r2SCAN meta-GGA run on lithium aluminum hydride in Pban finished: mass of H2 liberated in step 1 per unit mass of starting material = 5.31 %